DFT results

cubic CaF2, Li_Ca center
functional: DD-RSH-CAM
remark: this method missed its lab check on levels
0–0 transition energy for electron capture starting from charge state 0: 9.22 eV
relaxation energy for electron capture in charge state 0: 3.96 eV
mean phonon energy ħω for electron capture at q = 0: 48 meV
lower-bound Huang-Rhys factor for capture of an electron by the defect with charge 0: 83.1
classical electron capture barrier for charge state 0: 1.75 eV
peak emission energy E_em for electron capture at charge 0 (if radiative): 5.26 eV

zinc-blende CdS (F-43m), Mo on Cd's site
functional: HSE06 hybrid DFT
zero-phonon line for hole capture in charge state +1: 1.33 eV
lattice relaxation energy for hole capture by the +1 charge state: 0.59 eV
avg. phonon energy (h⁺ capture at q = +1): 33 meV
lower bound on the HR factor for hole capture at charge +1: 17.5
classical activation barrier to radiationless hole capture at a centre of charge +1: 0.24 eV
photoluminescence peak energy for radiative recombination of a valence-band hole with the defect in charge state +1: 0.74 eV

GaN, Mn_Ga center
functional: HSE06 hybrid DFT
remark: this method missed its lab check on levels
0–0 transition energy for electron capture starting from charge state 0: 1.62 eV
relaxation energy for electron capture in charge state 0: 0.67 eV
mean phonon energy ħω for electron capture at q = 0: 78 meV
lower-bound Huang-Rhys factor for capture of an electron by the defect with charge 0: 8.7
classical electron capture barrier for charge state 0: 0.34 eV
peak emission energy E_em for electron capture at charge 0 (if radiative): 0.95 eV

B-Ta2O5 (C2/c), Sn_Ta center
functional: HSE06 hybrid DFT
remark: not checked against measurements
0–0 transition energy for electron capture starting from charge state 0: 3.83 eV
relaxation energy for electron capture in charge state 0: 1.57 eV
mean phonon energy ħω for electron capture at q = 0: 51 meV
lower-bound Huang-Rhys factor for capture of an electron by the defect with charge 0: 30.7
classical electron capture barrier for charge state 0: 0.82 eV
peak emission energy E_em for electron capture at charge 0 (if radiative): 2.26 eV

ordered GeSe0.75S0.25 (P-1), Hf_Ge center, at the 2i position of the ordered alloy, a site surrounded by 1 S and 2 Se atoms at 2.53 Å on average
functional: DD-RSH-CAM
remark: a lower state may be missing; a less sure level
zero-phonon line for hole capture in charge state +1: 0.78 eV
lattice relaxation energy for hole capture by the +1 charge state: 0.22 eV
avg. phonon energy (h⁺ capture at q = +1): 22 meV
classical activation barrier to radiationless hole capture at a centre of charge +1: 0.37 eV
photoluminescence peak energy for radiative recombination of a valence-band hole with the defect in charge state +1: 0.57 eV
luminescence band width at room temperature for capture of a hole by the defect with charge +1: 0.26 eV

GaInZnO4 (R3m), Na_Ga center
functional: DD-RSH-CAM
0–0 transition energy for electron capture starting from charge state -1: 1.68 eV
relaxation energy for electron capture in charge state -1: 1.27 eV
mean phonon energy ħω for electron capture at q = -1: 44 meV
lower-bound Huang-Rhys factor for capture of an electron by the defect with charge -1: 28.7
classical electron capture barrier for charge state -1: 0.03 eV

ordered Ge0.25Si0.75 (P-4m2), Pt_Si center, chemically ordered alloy, 1c position with a first shell of 4 Si at a mean radius of 2.36 Å
functional: HSE06 hybrid DFT
remark: this method missed its lab check on levels
zero-phonon line for hole capture in charge state -1: 0.68 eV
lattice relaxation energy for hole capture by the -1 charge state: 0.14 eV
avg. phonon energy (h⁺ capture at q = -1): 30 meV
lower bound on the HR factor for hole capture at charge -1: 4.6
classical activation barrier to radiationless hole capture at a centre of charge -1: 0.51 eV
photoluminescence peak energy for radiative recombination of a valence-band hole with the defect in charge state -1: 0.54 eV

alpha-GeSe (Pnma), Zr on Ge's site
functional: r2SCAN+rVV10 with HSE06 band edges
0–0 transition energy for electron capture starting from charge state +2: 0.76 eV
relaxation energy for electron capture in charge state +2: 0.42 eV
mean phonon energy ħω for electron capture at q = +2: 8 meV
lower-bound Huang-Rhys factor for capture of an electron by the defect with charge +2: 50.3
classical electron capture barrier for charge state +2: 0.07 eV

CuAu-ordered GaAlAs2 (P-4m2), Fe on Ga's site, an ordered alloy
functional: DD-RSH-CAM
remark: this method missed its lab check on levels
0–0 transition energy for electron capture starting from charge state 0: 1.45 eV
relaxation energy for electron capture in charge state 0: 0.13 eV
mean phonon energy ħω for electron capture at q = 0: 36 meV
lower-bound Huang-Rhys factor for capture of an electron by the defect with charge 0: 3.6
classical electron capture barrier for charge state 0: 3.43 eV
peak emission energy E_em for electron capture at charge 0 (if radiative): 1.32 eV

2H-WS2 (P63/mmc), Sn on W's site
functional: HSE06 hybrid DFT
zero-phonon line for hole capture in charge state -2: 1.07 eV
lattice relaxation energy for hole capture by the -2 charge state: 0.05 eV
photoluminescence peak energy for radiative recombination of a valence-band hole with the defect in charge state -2: 1.02 eV
luminescence band width at room temperature for capture of a hole by the defect with charge -2: 0.12 eV

polar orthorhombic ZrO2, Ba_Zr center
functional: r2SCAN with HSE06 band edges + a polaron self-interaction correction
0–0 transition energy for electron capture starting from charge state -1: 4.01 eV
relaxation energy for electron capture in charge state -1: 1.20 eV
mean phonon energy ħω for electron capture at q = -1: 68 meV
lower-bound Huang-Rhys factor for capture of an electron by the defect with charge -1: 17.6
classical electron capture barrier for charge state -1: 1.63 eV
PL FWHM (300 K, electron capture, initial charge -1): 0.73 eV

GaSb, Zn_i center
functional: DD-RSH-CAM
remark: an unsure finite-size correction; a lower state may be missing; this method missed its lab check on levels
0–0 transition energy for electron capture starting from charge state +1: 0.53 eV
relaxation energy for electron capture in charge state +1: 0.05 eV
peak emission energy E_em for electron capture at charge +1 (if radiative): 0.48 eV
PL FWHM (300 K, electron capture, initial charge +1): 0.12 eV

cassiterite (SnO2), La_Sn center
functional: DD-RSH-CAM
remark: a lower state may be missing; this method missed its lab check on levels
0–0 transition energy for electron capture starting from charge state 0: 2.34 eV
relaxation energy for electron capture in charge state 0: 1.43 eV
mean phonon energy ħω for electron capture at q = 0: 47 meV
lower-bound Huang-Rhys factor for capture of an electron by the defect with charge 0: 30.3
classical electron capture barrier for charge state 0: 0.14 eV
peak emission energy E_em for electron capture at charge 0 (if radiative): 0.90 eV

tetragonal BaTiO3 (P4mm), Cu on Ti's site
functional: r2SCAN with HSE06 band edges
remark: the perfect host is probably unstable at 0 K; this method missed its lab check on levels
0–0 transition energy for electron capture starting from charge state -1: 2.12 eV
relaxation energy for electron capture in charge state -1: 1.00 eV
mean phonon energy ħω for electron capture at q = -1: 65 meV
lower-bound Huang-Rhys factor for capture of an electron by the defect with charge -1: 15.5
classical electron capture barrier for charge state -1: 0.32 eV
PL FWHM (300 K, electron capture, initial charge -1): 0.65 eV

h-BN (P63/mmc), Be on B's site
functional: HSE06 hybrid DFT
remark: not checked against measurements
0–0 transition energy for electron capture starting from charge state 0: 4.70 eV
relaxation energy for electron capture in charge state 0: 0.31 eV
mean phonon energy ħω for electron capture at q = 0: 165 meV
lower-bound Huang-Rhys factor for capture of an electron by the defect with charge 0: 1.9
classical electron capture barrier for charge state 0: 15.53 eV
peak emission energy E_em for electron capture at charge 0 (if radiative): 4.39 eV

AlAs, Li_Al center
functional: DD-RSH-CAM
0–0 transition energy for electron capture starting from charge state -1: 1.43 eV
relaxation energy for electron capture in charge state -1: 0.31 eV
mean phonon energy ħω for electron capture at q = -1: 37 meV
lower-bound Huang-Rhys factor for capture of an electron by the defect with charge -1: 8.5
classical electron capture barrier for charge state -1: 1.00 eV
peak emission energy E_em for electron capture at charge -1 (if radiative): 1.12 eV

diamond (C), Hf_C center
functional: HSE06 hybrid DFT
0–0 transition energy for electron capture starting from charge state +1: 4.80 eV
relaxation energy for electron capture in charge state +1: 0.36 eV
mean phonon energy ħω for electron capture at q = +1: 94 meV
lower-bound Huang-Rhys factor for capture of an electron by the defect with charge +1: 3.8
classical electron capture barrier for charge state +1: 13.66 eV
peak emission energy E_em for electron capture at charge +1 (if radiative): 4.44 eV

2H-MoS2 (P63/mmc), Bi_S center
functional: DD-RSH-CAM
remark: this method missed its lab check on levels
0–0 transition energy for electron capture starting from charge state 0: 1.24 eV
relaxation energy for electron capture in charge state 0: 0.09 eV
mean phonon energy ħω for electron capture at q = 0: 25 meV
lower-bound Huang-Rhys factor for capture of an electron by the defect with charge 0: 3.5
classical electron capture barrier for charge state 0: 3.75 eV
peak emission energy E_em for electron capture at charge 0 (if radiative): 1.15 eV

cuprite (Cu2O), Sn_Cu center
functional: HSE06 hybrid DFT
zero-phonon line for hole capture in charge state 0: 1.28 eV
lattice relaxation energy for hole capture by the 0 charge state: 0.14 eV
avg. phonon energy (h⁺ capture at q = 0): 50 meV
classical activation barrier to radiationless hole capture at a centre of charge 0: 2.40 eV
photoluminescence peak energy for radiative recombination of a valence-band hole with the defect in charge state 0: 1.15 eV
luminescence band width at room temperature for capture of a hole by the defect with charge 0: 0.23 eV

orthorhombic Sb2Se3 (Pnma), B on Sb's site, on the 4c site with 6 Se neighbours at a mean 2.95 Å
functional: r2SCAN+rVV10 with HSE06 band edges
remark: a lower state may be missing
zero-phonon line for hole capture in charge state -2: 0.86 eV
lattice relaxation energy for hole capture by the -2 charge state: 0.52 eV
avg. phonon energy (h⁺ capture at q = -2): 8 meV
lower bound on the HR factor for hole capture at charge -2: 65.9
classical activation barrier to radiationless hole capture at a centre of charge -2: 0.05 eV

wurtzite BeO (P63mc), Y_Be center
functional: r2SCAN with HSE06 band edges
remark: the carriers may be the host's own; this method missed its lab check on levels
zero-phonon line for hole capture in charge state 0: 7.79 eV
lattice relaxation energy for hole capture by the 0 charge state: 1.08 eV
avg. phonon energy (h⁺ capture at q = 0): 104 meV
lower bound on the HR factor for hole capture at charge 0: 10.3
classical activation barrier to radiationless hole capture at a centre of charge 0: 10.43 eV
luminescence band width at room temperature for capture of a hole by the defect with charge 0: 0.80 eV

3C-SiC, Ru_Si center
functional: r2SCAN with HSE06 band edges
0–0 transition energy for electron capture starting from charge state +1: 1.20 eV
relaxation energy for electron capture in charge state +1: 0.24 eV
mean phonon energy ħω for electron capture at q = +1: 86 meV
lower-bound Huang-Rhys factor for capture of an electron by the defect with charge +1: 2.8
classical electron capture barrier for charge state +1: 0.97 eV
PL FWHM (300 K, electron capture, initial charge +1): 0.35 eV

bixbyite In2O3 (Ia-3), interstitial Ru
functional: DD-RSH-CAM
remark: a lower state may be missing; this method missed its lab check on levels
0–0 transition energy for electron capture starting from charge state +4: 2.09 eV
relaxation energy for electron capture in charge state +4: 0.92 eV
mean phonon energy ħω for electron capture at q = +4: 64 meV
lower-bound Huang-Rhys factor for capture of an electron by the defect with charge +4: 14.4
classical electron capture barrier for charge state +4: 0.37 eV
peak emission energy E_em for electron capture at charge +4 (if radiative): 1.17 eV

monoclinic HfO2, Cu_Hf center
functional: HSE06 hybrid DFT
remark: this method missed its lab check on levels
0–0 transition energy for electron capture starting from charge state -1: 4.19 eV
relaxation energy for electron capture in charge state -1: 1.11 eV
mean phonon energy ħω for electron capture at q = -1: 58 meV
classical electron capture barrier for charge state -1: 2.15 eV
peak emission energy E_em for electron capture at charge -1 (if radiative): 3.08 eV
PL FWHM (300 K, electron capture, initial charge -1): 0.66 eV